DFT results

| Compound | Symmetry | System | Theory | Result |
|---|---|---|---|---|
| CoNiO2Te2 | P4mm | -1.2% biaxial strain parallel to (001) | r2SCAN | density of states within about 0.2 eV of the Fermi energy 0.521 states/eV per atom; spin polarization near the Fermi level 15.75 %; largest atomic spin magnetic moment 2.158 μ_B |
| ordered PtS0.5Se1.5 | Cm | - | rVV10 | density of states within about 0.2 eV of the Fermi energy 0.188 states/eV per atom |
| tungsten phosphide (WP2) | Cmc21 | - | r2SCAN | density of states within about 0.2 eV of the Fermi energy 0.166 states/eV per atom; free-carrier plasma energy averaged over all directions 2.371 eV; product of resistivity and electron mean free path, averaged over directions 41.42 10⁻¹⁶ Ω m² |
| Sc4InN2S | P-6m2 | on the lattice of Sc4InC2S | HSE06 | density of states within about 0.2 eV of the Fermi energy 0.395 states/eV per atom |